formula  space group  system  method  remark  result  measured
Zn3BeTe4  I-42m  -  hybrid DFT (HSE06)  -  calculated bandgap energy 2.73 eV  -
TmAl3C3  P63/mmc  -  hybrid DFT (HSE06)  4f levels left out  calculated bandgap energy 0.68 eV  -
CaFe3Al9  No. 12  compare: mixture  DFT (LDA)  -  calculated LDA band gap 0.00 eV  -
SnTe2  No. 166  -  optB86b-vdW  -  mass density 6.60 g cm⁻³; ΔE vs. competing phases 97 meV per atom; density of states at the Fermi level 0.79 per eV per atom  -
K3SbO4  P2/c  (011) surface  DFT (r2SCAN)  -  surface energy γ 0.34 J/m2  -
Na5Nd4Si4O16F  No. 82  -  r²SCAN+rVV10  -  heat of formation -3.18 eV per atom  -
CdMn2Cl6  P-31m  -  r²SCAN+U+rVV10  -  bulk modulus 24 GPa  -
ScCrTeO6  No. 163  -  r²SCAN+U  -  heat of formation -2.33 eV per atom  -
wollastonite-2M (CaSiO3)  -  -  DFT (r2SCAN)  -  mass density 2.91 g cm⁻³; ΔE vs. competing phases -28 meV per atom; cohesive energy per atom 6.33 eV per atom  density 2.905 g/cm³
CdInSbTe  No. 31  -  r²SCAN+rVV10  -  heat of formation -0.35 eV per atom  -
Mg4ZnSe5  Cmc21  -  DFT (r2SCAN)  -  heat of formation -1.34 eV per atom  -
MgZnTeS  R3m  -  hybrid DFT (HSE06)  -  calculated bandgap energy 2.42 eV  -
Sc5CN4  No. 87  -  r²SCAN, from the Fermi surface  -  average unscreened plasma frequency 3.33 eV  -
HgCd2O3  R-3m  -  hybrid DFT (HSE06)  -  heat of formation -0.80 eV per atom  -
Sc4Ni2In5 (100) surface  No. 10  no spin  DFT (r2SCAN)  -  E_vac − EF 4.39 eV  -
Sn3Te2Se  No. 164  -  r²SCAN+rVV10  -  magnetic moment per atom 0.00 μB per atom  -
KBa4Bi3O  No. 140  -  DFT (r2SCAN)  -  bulk modulus 25 GPa  -
Y9Al5S21  No. 146  -  DFT (r2SCAN)  -  hydrostatic piezoelectric coefficient dh 4.7 pC/N; minimum principal piezoelectric strain coefficient for a field along the polar axis -3.3 pC/N; maximum shear piezoelectric coefficient 11.6 pC/N; largest squared coupling factor of the thickness-shear mode 2.8 %  -
CaCrF6  No. 148  -  r²SCAN+U  -  mass density 2.99 g cm⁻³; ΔE vs. competing phases -20 meV per atom  -
LaCuSe2  No. 14  -  MPB, on r²SCAN with the gap of HSE06  -  smallest centre-to-centre separation of a waveguide pair at λ = 1310 nm 1031 nm  -
Tb4PdGa12  No. 229  -  DFT (r2SCAN)  -  heat of formation -0.66 eV per atom  -
LiGdS2  R-3m  -  hybrid DFT (HSE06)  -  highest zone-centre vibrational wavenumber from HSE06, excluding the LO shift 285 1/cm; absolute Raman efficiency of the dominant line above 50 cm⁻¹ at the HSE06 level 342.5 10⁻⁹ per cm and steradian; HSE06-calculated total Raman efficiency S_tot for shifts above 50 cm⁻¹ without LO lines 611.9 10⁻⁹ per cm and steradian; fraction of the total integrated Raman intensity in the strongest peak (HSE06) 56 %  -
ScHf4N4  No. 87  -  the Boltzmann equation for a metal (on r²SCAN's electron-phonon coupling, with PBEsol's spin-orbit correction)  -  conduction-electron mean free path at 300 K calculated with r2SCAN plus any correction for spin-orbit interaction 5.4 nm; phonon contribution to the electrical resistivity at 300 K at the r2SCAN level, with any spin-orbit coupling (SOC) correction included 33.40 μΩ cm; 300 K resistivity of 8-nm-wide square nanowires from r2SCAN, corrected for spin-orbit interaction where applicable 41.3 μΩ cm; Drude momentum relaxation time of electrons at 300 K in r2SCAN, with any spin-orbit coupling correction included 8.8 fs; resistivity anisotropy ρ_max/ρ_min (r2SCAN, with any spin-orbit correction) 1.39; ρph(300 K) along the best-conducting direction (r2SCAN, SOC-corrected where applicable) 27.16 μΩ cm  -
Sc2MgGa2  No. 127  -  DFT (r2SCAN)  -  intrinsic (phonon-limited) resistivity along the easy transport direction at 300 K 30.18 μΩ cm  -
GaP3O9  No. 9  -  DFT (r2SCAN)  -  G 54 GPa; elastic modulus (E) 129 GPa  -
K3BrCl2 (10-12) surface  No. 164  -  r²SCAN+rVV10  -  surface energy γ 0.20 J/m2  -
Bi3Te2Se  No. 164  -  hybrid DFT (HSE06)  -  calculated bandgap energy 0.00 eV  -
Ce3Pt3Sb4  No. 220  temperature: 600, carriers: electrons, doping: 19  AMSET, without screening, in r²SCAN with spin-orbit coupling  -  μe (AMSET, 600 K) 0.0 cm²/Vs; Seebeck coefficient calculated with AMSET at 600 K and an electron concentration of 10¹⁹ cm⁻³ 345 uV/K  -
Sc4Sb3Te  No. 65  -  r²SCAN+rVV10, quasi-harmonic to first order  -  linear thermal expansivity α averaged from 300 K to 1000 K using the r2SCAN meta-GGA 12.0 ppm/K; isochoric temperature derivative of pressure at 300 K from r2SCAN 2.41 MPa/K; r2SCAN-calculated mean Grüneisen constant at 300 K 1.53; direction-averaged linear CTE at 300 K (r2SCAN+rVV10) 11.4 ppm/K  -
Ba2OTe (110) surface  No. 129  -  r²SCAN+rVV10  -  surface energy γ 0.36 J/m2  -
AgCuHgSiTe4  No. 82  -  hybrid DFT (HSE06)  -  calculated bandgap energy 0.67 eV  -
HfCuSiAs  P4/nmm  (113) surface  DFT (PBEsol)  -  surface energy γ 1.58 J/m2  -